When ZrPdZn2 (Pmmn) is calculated with r2SCAN, the average Bader volume per Zr atom is 14.2 Å^3, the average Bader volume per Pd atom is 19.7 Å^3 and the average Bader volume per Zn atom is 14.9 Å^3.
We ran r2SCAN on CaPdPtIn<sub>2</sub> (#129) and found that its average Bader volume per Ca atom is 14.8 Å^3, its average Bader volume per Pd atom is 23.4 Å^3, its average Bader volume per Pt atom is 29.8 Å^3 and its average Bader volume per In atom is 21.0 Å^3.
We ran r2SCAN on Na<sub>2</sub>YInO<sub>4</sub> (#10) and found that its average Bader volume per Na atom is 8.2 Å^3, its average Bader volume per Y atom is 12.1 Å^3, its average Bader volume per In atom is 12.3 Å^3 and its average Bader volume per O atom is 15.9 Å^3.
When Sr<sub>2</sub>AgGa<sub>2</sub> (#12) is calculated with r2SCAN, the average Bader volume per Sr atom is 21.7 Å^3, the average Bader volume per Ag atom is 29.0 Å^3 and the average Bader volume per Ga atom is 32.5 Å^3.
We ran r2SCAN+U on Mg<sub>2</sub>Ni<sub>3</sub>O<sub>8</sub> (#186) and found that its average Bader volume per Mg atom is 4.8 Å^3, its average Bader volume per Ni atom is 6.7 Å^3 and its average Bader volume per O atom is 12.1 Å^3.
When PdPt<sub>3</sub>In<sub>4</sub> (#146) is calculated with r2SCAN, the average Bader volume per Pd atom is 18.1 Å^3, the average Bader volume per Pt atom is 21.1 Å^3 and the average Bader volume per In atom is 15.5 Å^3.
When Sr<sub>2</sub>AuAl (#11) is calculated with r2SCAN, the average Bader volume per Sr atom is 23.5 Å^3, the average Bader volume per Au atom is 45.8 Å^3 and the average Bader volume per Al atom is 33.8 Å^3.
When BaCa2Au9 (R-3m) is calculated with r2SCAN, the average Bader volume per Ba atom is 24.6 Å^3, the average Bader volume per Ca atom is 14.3 Å^3 and the average Bader volume per Au atom is 23.0 Å^3.
We ran r2SCAN on TiMnRhAl (#119) and found that its average Bader volume per Ti atom is 9.9 Å^3, its average Bader volume per Mn atom is 14.4 Å^3, its average Bader volume per Rh atom is 24.0 Å^3 and its average Bader volume per Al atom is 9.0 Å^3.
We ran r2SCAN on ZrNi<sub>4</sub>Al<sub>2</sub> (#11) and found that its average Bader volume per Zr atom is 13.0 Å^3, its average Bader volume per Ni atom is 16.3 Å^3 and its average Bader volume per Al atom is 6.9 Å^3.
When La<sub>3</sub>MgC<sub>4</sub> (#12) is calculated with r2SCAN, the average Bader volume per La atom is 23.0 Å^3, the average Bader volume per Mg atom is 11.5 Å^3 and the average Bader volume per C atom is 15.7 Å^3.
We ran r2SCAN on CsMg<sub>4</sub>Pb<sub>2</sub> (#166) and found that its average Bader volume per Cs atom is 45.4 Å^3, its average Bader volume per Mg atom is 11.5 Å^3 and its average Bader volume per Pb atom is 66.1 Å^3.
When Tl<sub>2</sub>ZrW<sub>3</sub>O<sub>12</sub> (#5) is calculated with r2SCAN, the average Bader volume per Tl atom is 34.7 Å^3, the average Bader volume per Zr atom is 10.0 Å^3, the average Bader volume per W atom is 9.0 Å^3 and the average Bader volume per O atom is 15.0 Å^3.
We ran r2SCAN on Ru<sub>2</sub>NbIn (#225) and found that its average Bader volume per Ru atom is 18.0 Å^3, its average Bader volume per Nb atom is 13.1 Å^3 and its average Bader volume per In atom is 14.7 Å^3.
When C13H15ClN2O6 (P21) is calculated with r2SCAN+rVV10, the average Bader volume per C atom is 8.4 Å^3, the average Bader volume per H atom is 5.6 Å^3, the average Bader volume per O atom is 16.0 Å^3, the average Bader volume per N atom is 10.4 Å^3 and the average Bader volume per Cl atom is 30.3 Å^3.
We ran r2SCAN+rVV10 on Cs<sub>2</sub>PdAt<sub>2</sub>Cl<sub>4</sub> (#139) and found that its average Bader volume per Cs atom is 38.1 Å^3, its average Bader volume per Pd atom is 15.7 Å^3, its average Bader volume per At atom is 43.6 Å^3 and its average Bader volume per Cl atom is 30.0 Å^3.
When Ti<sub>4</sub>WIr<sub>3</sub> (#139) is calculated with r2SCAN, the average Bader volume per Ti atom is 9.0 Å^3, the average Bader volume per W atom is 19.4 Å^3 and the average Bader volume per Ir atom is 21.6 Å^3.
We ran r2SCAN+rVV10 on PdPt<sub>2</sub>Br<sub>6</sub> (#15) and found that its average Bader volume per Pd atom is 21.2 Å^3, its average Bader volume per Pt atom is 22.9 Å^3 and its average Bader volume per Br atom is 29.5 Å^3.
When RaICl (#62) is calculated with r2SCAN+rVV10, the average Bader volume per Ra atom is 30.8 Å^3, the average Bader volume per I atom is 48.3 Å^3 and the average Bader volume per Cl atom is 31.0 Å^3.
When La<sub>5</sub>Re<sub>2</sub>O<sub>12</sub> (#12) is calculated with r2SCAN, the average Bader volume per La atom is 18.9 Å^3, the average Bader volume per Re atom is 10.6 Å^3 and the average Bader volume per O atom is 14.4 Å^3.
When Sr<sub>2</sub>HgBi<sub>2</sub> (#36) is calculated with r2SCAN+rVV10, the average Bader volume per Sr atom is 21.8 Å^3, the average Bader volume per Hg atom is 31.1 Å^3 and the average Bader volume per Bi atom is 49.0 Å^3.
We ran r2SCAN on B2 MnNi and found that its average Bader volume per Mn atom is 11.2 Å^3 and its average Bader volume per Ni atom is 13.7 Å^3.
We ran r2SCAN+U+rVV10 on AgMnI<sub>4</sub> (#82) and found that its average Bader volume per Ag atom is 23.9 Å^3, its average Bader volume per Mn atom is 15.8 Å^3 and its average Bader volume per I atom is 44.8 Å^3.
We ran r2SCAN on YCo<sub>3</sub>GeB (#191) and found that its average Bader volume per Y atom is 14.0 Å^3, its average Bader volume per Co atom is 12.5 Å^3, its average Bader volume per Ge atom is 15.1 Å^3 and its average Bader volume per B atom is 8.0 Å^3.
We ran r2SCAN+rVV10 on C<sub>14</sub>H<sub>12</sub>Co<sub>3</sub>N<sub>2</sub>O<sub>12</sub> (#2) and found that its average Bader volume per N atom is 13.1 Å^3, its average Bader volume per H atom is 4.0 Å^3, its average Bader volume per Co atom is 9.2 Å^3, its average Bader volume per C atom is 8.1 Å^3 and its average Bader volume per O atom is 14.7 Å^3.
When CuTi<sub>5</sub>S<sub>10</sub> (#2) is calculated with r2SCAN, the average Bader volume per Cu atom is 11.1 Å^3, the average Bader volume per Ti atom is 8.8 Å^3 and the average Bader volume per S atom is 24.0 Å^3.
We ran r2SCAN+rVV10 on Bi2Te2S (P21/m) and found that its average Bader volume per Bi atom is 26.2 Å^3, its average Bader volume per Te atom is 39.5 Å^3 and its average Bader volume per S atom is 30.7 Å^3.
When tetragonal MnC₄N₆ (#136) is calculated with r2SCAN, the average Bader volume per Mn atom is 10.1 Å^3, the average Bader volume per C atom is 7.6 Å^3 and the average Bader volume per N atom is 19.3 Å^3.
When BaLa2S4 (Cmcm) is calculated with r2SCAN+rVV10, the average Bader volume per Ba atom is 27.1 Å^3, the average Bader volume per La atom is 21.4 Å^3 and the average Bader volume per S atom is 33.4 Å^3.
When CaTl<sub>3</sub> (#221) is calculated with r2SCAN, the average Bader volume per Ca atom is 15.4 Å^3 and the average Bader volume per Tl atom is 32.3 Å^3.
We ran r2SCAN on La<sub>2</sub>Mg<sub>2</sub>Ni<sub>15</sub> (#166) and found that its average Bader volume per La atom is 19.4 Å^3, its average Bader volume per Mg atom is 5.3 Å^3 and its average Bader volume per Ni atom is 13.5 Å^3.
We ran r2SCAN on Rh<sub>7</sub>Pt<sub>5</sub> (#12) and found that its average Bader volume per Rh atom is 13.5 Å^3 and its average Bader volume per Pt atom is 15.6 Å^3.